1. reaction Ru(PhEt)* → Ru(cyclo[C(CHCH3)CHCHCHCHCH])* + H* on Ru(10-11), PhEt: ethylbenzene: r2SCAN+rVV10//rev-vdW-DF2 (remark: the same calculation in rev-vdW-DF2 missed its lab check) intrinsic activation energy of the surface step, from the adsorbed reactant 0.56 eV
2. cubic GaSb, N_Sb defect, using elemental reference phases for the atomic chemical potentials: DFT-HSE06 (remark: an unsure finite-size correction; a lower state may be missing; not checked against measurements) formation energy with the Fermi level at midgap 2.05 eV, preferred defect charge q with the electron chemical potential at mid-gap 0.00 e, formation energy in the 0 charge state with the Fermi level at the valence band maximum 2.05 eV
3. the aqueous equilibrium [Sn(OH)6]²⁻ + C2H4O2 ⇌ [Sn(C2H3O2)(OH)5]²⁻ + H2O, ligand, in any protonation state: acetate: r2SCAN-D4/SMD//B3LYP-D4 with 12 explicit outer waters (remark: not checked against measurements, and ωB97M-V/SMD's mean absolute error on binding constants is 1.8 log units) logarithm of the equilibrium constant (log_10 K) at 25 °C 4.0
4. amorphous In-Ga-Zn-O (In:Ga:Zn = 2:3:1), Ga atom (bonded to 4 O at 1.81 to 1.87 Å), defect-free, melt-quenched sample 2: r2SCAN with semicore states (remark: such values missed their lab check; a learned potential made the glass) ⁷¹Ga quadrupole coupling constant (C_Q) 14.8 MHz
5. a-Ta2O5 slab with 4.7 surface OH per nm², reaction Ru(dmbd)(CO)3 → Ru(dmbd)(CO)2* + CO (Ru(dmbd)(CO)3 = tricarbonyl(2,3-dimethylbutadiene)ruthenium), 1.27 nm² of surface per supercell: r2SCAN+rVV10 (remark: one patch of a glass that a learned potential made; other bonds change too; the slab has a lower form) dTS(Ru–O) of the bond formed in the reaction 2.70 angstrom, Ru–C separation at the saddle point for the bond that breaks 2.89 angstrom, lower bound for the imaginary normal-mode frequency of the first-order saddle point 92 cm-1
6. amorphous GaF3 model, reaction Ga(hfac)2* + F* + Hhfac(g) → Ga(hfac)3* + HF(g) at a top Ga atom (originally bonded to 5 F), periodic surface cell, 1.39 nm² in area: HSE06-D3(BJ)//r2SCAN+rVV10 (remark: not checked against measurements; a state may be metastable; crowded by its periodic images; one site of one small amorphous model) reaction energy for uptake of the ligand 1.07 eV
7. short-circuited TiN(111)/Hf0.5Zr0.5O2(001)/TiN(111) capacitor with a polar Pca2_1 film and Ti-terminated electrodes, 8 cation planes thick, ordered alloy, rock-salt TiN strained to fit the film, abrupt single-domain model, polarization counted from cubic fluorite, with 1/2 O removed for each outermost cation at its top interface, polarized away from the top interface: r2SCAN+rVV10 (remark: the same calculation in HSE06 missed its lab check; the film became distorted at an interface) electron barrier height for polarization directed away from the interface 1.04 eV, electron injection barrier at the electrode to which the polarization points 0.52 eV, hole injection barrier at the electrode from which the polarization points away 3.54 eV, depth of the valence-band maximum below the electrode Fermi level (P toward the interface) 4.06 eV
8. corundum (Al2O3), diffusion of interstitial Ni, path: the lowest for long-range travel, charge 0: DFT-r2SCAN (remark: not checked against measurements) diffusion barrier at -1.5% volume change under isotropic (hydrostatic) strain 1.605 eV, diffusion barrier at +1.5% volume change under isotropic (hydrostatic) strain 1.375 eV, migration barrier Em (ε_biaxial = -2%, (001) plane) 1.907 eV, migration barrier Em (ε_biaxial = +2%, (001) plane) 1.167 eV, migration energy at -1% strain under uniaxial stress along [100], most favorable orientation 1.508 eV, migration energy at +1% strain under uniaxial stress along [100], most favorable orientation 1.369 eV
9. β-N4Si3, O_N defect, Wyckoff 2c, CN = 3 (Si), d_avg = 1.73 Å: r2SCAN with HSE06 band edges (remark: this method missed its lab check on levels) ZPL (h⁺ capture at q = -1) 3.87 eV, lattice relaxation energy for hole capture by the -1 charge state 1.07 eV, ⟨ħω⟩ (h⁺ capture, initial q = -1) 75 meV, Huang–Rhys factor S (lower bound, hole capture, q = -1) 14.2, classical nonradiative hole-trapping barrier (defect charge -1 before capture) 1.85 eV, FWHM at 300 K of the luminescence from hole capture by a centre of charge -1 0.70 eV
10. gas-phase dissociative ionization e⁻ + AlH2(NHtBu) → AlH2⁺ + NHtBu + 2 e⁻: r2SCAN-D4//ωB97X-D3(BJ) (remark: not checked against measurements) 0 K thermochemical limit for the reaction 11.38 eV
11. cyclo[CH(SiCl)CHCHCHCH]* -> (Cp)* + SiCl* on Si-terminated NbSi2(10-12): harmonic transition-state theory on RPBE//rev-vdW-DF2 (remark: the barrier may be too low, as DFT didn't follow the whole path) log10 kf(200 °C) in s⁻¹ 9.9, log10 kf(300 °C) in s⁻¹ 10.6, log10 kf(400 °C) in s⁻¹ 11.1, log10(k_rev/s⁻¹) at 300 °C, per site at unit coverages 4.9
12. InGaZnO4 (P2/m), vanadium (V, which isn't a vacancy) on Ga's site, Ga and Zn ordered in rows, charge +1, spin 1/2, about Cs symmetry, nucleus: O with 1 V at 1.86 Å, 1 Ga at 1.93 Å and 1 Zn at 2.04 Å, 1.86 Å from the atom with the most spin, mean of 2 alike: DD-PBE0 on HSE06 geometries ¹⁷O hyperfine coupling (Axx + Ayy + Azz)/3 1.40 MHz, uniaxial hyperfine constant b of the oxygen-17 nucleus (A∥ = a + 2b) -5.90 MHz, ¹⁷O quadrupolar coupling constant CQ 5.18 MHz, net unpaired spin inside the atomic Voronoi polyhedron 0.020 electrons